## cobalt (Fm-3m), in shear on (111) along [1-10], other stresses relaxed
DFT (PBEsol) results
strain energy at 17.5% shear strain: 61.8 meV per atom

## molybdenum (Im-3m), ordered alloy with Al on 1 of 16 Mo sites, neutral Mo15Al cell of symmetry Pm-3m, in tension along [100], other stresses relaxed
r2SCAN meta-GGA results
deformation energy ΔE at 13.6% strain in tension: 221.9 meV per atom
deformation energy ΔE at 15% strain in tension: 257.1 meV per atom
deformation energy ΔE at 17.5% strain in tension: 314.4 meV per atom

## Al1 N1 Ti2 (P63/mmc), MAX-phase structure, in tension along [10-10], other stresses relaxed
r2SCAN meta-GGA results
deformation energy ΔE at 30% strain in tension: 472.8 meV per atom

## Ga2O3 (C2/m), β-gallia-type structure, axes b < c < a, β = 104°, in uniaxial strain normal to (010), lateral lattice held
r2SCAN meta-GGA results
deformation energy ΔE at 1.2% strain in tension: 1.5 meV per atom
deformation energy ΔE at 3% strain in tension: 9.6 meV per atom
deformation energy ΔE at 6% strain in tension: 36.8 meV per atom

## CoFe (Pm-3m), in tension along [100], other stresses relaxed
DFT (PBEsol) results
deformation energy ΔE at 1% strain in tension: 0.6 meV per atom
deformation energy ΔE at 2.5% strain in tension: 3.2 meV per atom
deformation energy ΔE at 5% strain in tension: 11.9 meV per atom
deformation energy ΔE at 7.5% strain in tension: 24.7 meV per atom
deformation energy ΔE at 10% strain in tension: 40.0 meV per atom
deformation energy ΔE at 11.2% strain in tension: 48.0 meV per atom

## titanium nitride (Fm-3m), ordered alloy with Cr on 1 of 8 Ti sites, neutral Ti7CrN8 cell of symmetry Fm-3m, in tension along [100], other stresses relaxed
r2SCAN meta-GGA results
remark: the structure may change to another form before the highest stress; the magnetic moment jumps along the path
deformation energy ΔE at 22.5% strain in tension: 296.6 meV per atom
deformation energy ΔE at 25% strain in tension: 335.3 meV per atom

## iridium oxide (P42/mnm), rutile-type structure, in shear on (001) along [010], other stresses relaxed
r2SCAN meta-GGA results
remark: run without spin, though a magnetic state lies lower at the highest stress
strain energy at 36.8% shear strain: 565.9 meV per atom
strain energy at 38.5% shear strain: 617.5 meV per atom

## hafnium disulfide (P-3m1), 1T polytype, in shear on (0001) along [1-100], other stresses relaxed
r2SCAN+rVV10 results
remark: the indices depend on the axes' setting, which may be turned 180° about c from the usual one
strain energy at 1.4% shear strain: 0.1 meV per atom
strain energy at 3.5% shear strain: 0.8 meV per atom
strain energy at 5.2% shear strain: 1.6 meV per atom
strain energy at 6.1% shear strain: 2.1 meV per atom
strain energy at 7% shear strain: 2.6 meV per atom
strain energy at 8.7% shear strain: 3.7 meV per atom

## boron arsenide (F-43m), in shear on (110) along [001], other stresses relaxed
r2SCAN meta-GGA results
strain energy at 21% shear strain: 281.5 meV per atom
strain energy at 23.6% shear strain: 347.1 meV per atom
strain energy at 24.5% shear strain: 368.6 meV per atom
strain energy at 26.2% shear strain: 410.9 meV per atom
strain energy at 28% shear strain: 407.0 meV per atom

## InP (F-43m), ordered alloy with S on 1 of 8 P sites, neutral In8P7S cell of symmetry F-43m, in tension along [111], other stresses relaxed
r2SCAN meta-GGA results
deformation energy ΔE at 13.8% strain in tension: 114.8 meV per atom
deformation energy ΔE at 14.4% strain in tension: 124.0 meV per atom
deformation energy ΔE at 14.7% strain in tension: 128.6 meV per atom
deformation energy ΔE at 15% strain in tension: 133.0 meV per atom

## nickel trialuminide (Pnma), cementite-type structure, axes c < a < b, in shear on (010) along [100], other stresses relaxed
r2SCAN meta-GGA results
strain energy at 21% shear strain: 130.1 meV per atom
strain energy at 22.8% shear strain: 148.9 meV per atom
strain energy at 24.5% shear strain: 166.8 meV per atom

## GeTe (R3m), polar rhombohedral structure, in shear on (01-1-1) along [10-11], other stresses relaxed
r2SCAN meta-GGA results
remark: past the peak, where the crystal may have given way
strain energy at 4.4% shear strain: 3.9 meV per atom

## rhodium (Fm-3m), in uniaxial strain normal to (110), lateral lattice held
r2SCAN meta-GGA results
remark: run without spin, though a magnetic state lies lower at the highest stress; past the first instability in r2SCAN
deformation energy ΔE at 30% strain in tension: 738.6 meV per atom
deformation energy ΔE at 33% strain in tension: 828.5 meV per atom
deformation energy ΔE at 36% strain in tension: 919.3 meV per atom
deformation energy ΔE at 39% strain in tension: 1010.8 meV per atom
deformation energy ΔE at 42% strain in tension: 1103.1 meV per atom
deformation energy ΔE at 45% strain in tension: 1195.8 meV per atom

## platinum dialuminide (Fm-3m), fluorite-type structure, in compression along [100], other stresses relaxed
r2SCAN meta-GGA results
strain energy at 0.8% compressive strain: 0.3 meV per atom
strain energy at 2% compressive strain: 2.2 meV per atom
strain energy at 4% compressive strain: 9.4 meV per atom
strain energy at 6% compressive strain: 22.8 meV per atom
strain energy at 8% compressive strain: 43.9 meV per atom
strain energy at 10% compressive strain: 73.9 meV per atom

## potassium tantalate (Pm-3m), cubic perovskite structure, in shear on (001) along [110], other stresses relaxed
r2SCAN meta-GGA results
remark: past the first instability in r2SCAN
strain energy at 28% shear strain: 349.3 meV per atom
strain energy at 31.5% shear strain: 444.4 meV per atom
strain energy at 35% shear strain: 549.3 meV per atom
strain energy at 38.5% shear strain: 660.5 meV per atom
strain energy at 42% shear strain: 774.7 meV per atom
strain energy at 45.5% shear strain: 888.0 meV per atom

## ruthenium (P63/mmc), in shear on (11-20) along [0001], other stresses relaxed
r2SCAN meta-GGA results
strain energy at 1.4% shear strain: 1.6 meV per atom
strain energy at 3.5% shear strain: 10.2 meV per atom
strain energy at 7% shear strain: 39.8 meV per atom
strain energy at 10.5% shear strain: 85.7 meV per atom